ScNiAl₂ (Cmcm, #63), under uniaxial strain of +1.2% in the [100] direction by r2SCAN meta-GGA → volume 15.8 Å³ per atom
LiBGeO₄ (I-4, #82), (110)-plane biaxial strain: +1% by mBJ → calculated smallest direct gap 7.416 eV
Ge₆Se₅Te (C2/m, #12), under uniaxial strain of +1% in the [010] direction by MACE-MPA-0 (machine-learned potential) → energy relative to the unstrained cell 0.388 meV/atom, uniaxial stress, positive in tension 0.523 GPa
Kr (R-3m, #166) by PET-OMat-S+D3(BJ) (machine-learned potential) → volume 51.9 Å³ per atom
Zr₂CoNiPb₂ (P-4m2, #115) by MACE-MPA-0 (machine-learned potential) → lowest optical phonon at the zone centre (negative if imaginary) 80.87 cm⁻¹
CoAsO₄ (C2/m, #12) by PBE0 → calculated band gap 4.91 eV
CaNiO₂ (P4/mmm, #123), external pressure of 12 GPa by LDA (VWN) → net moment 0.08 μB per atom
BaAl₂TiO₆ (R32, #155) by WC (remark: doubtful: it includes the strain energy of another functional's geometry) → energy of formation -2.85 eV per atom
U₂Fe₃Ge (P6₃/mmc, #194) by DFT (PBEsol) → density of states within about 0.4 eV of the Fermi level 1.665 states/eV per atom
Ga₂TeS (R3m, #160), under uniaxial strain of -2% in the [1-100] direction by rev-vdW-DF2 → calculated smallest direct gap 0.459 eV
AgSnBi (P-43m) by r2SCAN meta-GGA → volume 27.4 Å³ per atom
hexagonal NbB₂ by DFT-LDA → volume 8.9 Å³ per atom